Computed values

We ran LDA on tetragonal LaRhGe$_{3}$ (I4mm, no. 107) and found that its density of states within about 0.2 eV of the Fermi level is 0.321 states/eV per atom.